{"compound": "bare C54-TiSi2(001)", "system": "surface Ti atom (bonded to 7 Si, and to N of the adsorbate; 0.1 Å below the adsorbate-free surface's top heavy atom) beside intact adsorbed N2, coverage 0.64 per nm²", "method": "PBEsol ΔSCF on r2SCAN+rVV10 geometries", "remark": "its lab check passed, but had no case like this; the thin slab distorts; the surface is metastable, as it has a lower form; a bond of the surface opens", "XPS chemical shift of Ti 2p3/2 from the substrate component [eV]": 0.35}
{"compound": "bare TiN(100)", "system": "surface Ti atom (bonded to 5 N, and to Si of the adsorbate; 0.1 Å below the adsorbate-free surface's top heavy atom) beside intact adsorbed Si2Cl6, coverage 0.86 per nm²", "method": "RPBE ΔSCF on r2SCAN+rVV10 geometries", "remark": "its lab check passed, but had no case like this; partly dissociated, with a bond stretched by over 18%", "XPS chemical shift of Ti 2p3/2 from the substrate component [eV]": -0.11}
{"compound": "OH-terminated α-cristobalite SiO2(101) bearing 4.9 single Si–OH groups per square nanometer", "system": "Ti atom (bonded to 4 Br, and to O of the surface) of intact adsorbed TiBr4, adsorbate coverage of 0.61 per nm²", "method": "PBEsol ΔSCF on r2SCAN+rVV10 geometries", "remark": "not checked against measurements; less sure for a transition metal in a compound", "ΔBE(Ti 2p3/2) vs. gas-phase TiBr4 (reference Ti bonded to 4 Br) [eV]": -0.65}
{"compound": "gaseous (cyclopentadienyl)tris(dimethylamido)titanium (TiCp(NMe2)3)", "system": "Ti atom (bonded to 3 N and 5 C), isolated, in vacuum", "method": "HSE06 ΔSCF on r2SCAN+rVV10 geometries", "remark": "less sure for a transition metal in a compound", "ΔBE(Ti 2p3/2) vs. gas-phase TiCl4 (reference Ti bonded to 4 Cl) [eV]": -4.30}